Within PBEsol, tetragonal Cd₄HgTe₅ (I4̄m2) (remark: without LO-TO splitting) is found to have a highest-frequency Γ mode without LO–TO splitting of 157 cm⁻¹.